DFT results

The reaction S-S + NH3 → S-NH2 + H-S of one molecule with one S-S bond in amorphous phase of GeS₂ (at one 2.02 Å bond picked as typical, with the attacked S bonded to 1 S and 1 Ge, and the leaving S to 1 S and 1 Ge at an angle of 105° to the bond, before the molecule comes) was studied in r²SCAN+rVV10 (remark: a learned potential made the glass), where its Bader atomic charge Q of the attacked sulfur centre equals -0.28 e and its Bader charge of the leaving sulfur equals -0.29 e.